Formula & Space group & Functional & Result & experimental value \\
\hline
GaPON2 & Cc & HSE06 & theoretical E$_g$ (direct) 5.81 eV; theoretical energy gap including spin-orbit interaction 5.73 eV; calculated density 3.80 g/cc; energy relative to competing phases -76 meV atom⁻¹ & - \\
Na$_3$SrFe$_2$P$_3$O$_{12}$ & R$\bar{3}$c & r²SCAN+U & theoretical E$_g$ (direct) 3.02 eV & - \\
chalcopyrite copper aluminium diselenide & I$\bar{4}$2d & HSE06 & theoretical E$_g$ (direct) 2.28 eV; theoretical energy gap including spin-orbit interaction 2.24 eV; calculated density 4.70 g/cc; energy relative to competing phases -77 meV atom⁻¹ & band gap 2.67 eV (chalcopyrite), band gap 2.71 eV (chalcopyrite), density 4.7 g/cm³ (chalcopyrite) \\
CsGaBi2Sb2 & Pnma & HSE06 & theoretical E$_g$ (direct) 0.57 eV & - \\